DFT results

GaP (gallium phosphide), vacancy on the P sublattice (V_P), N↑ − N↓ equivalent to 0 μB at q = -1 and 1 μB at q = -2; DD-r2SCAN (remark: one charge is never the lowest (negative U); such barriers missed their lab check, and real ones can be far lower); Marcus electron-capture barrier, q = -1: 0.00 eV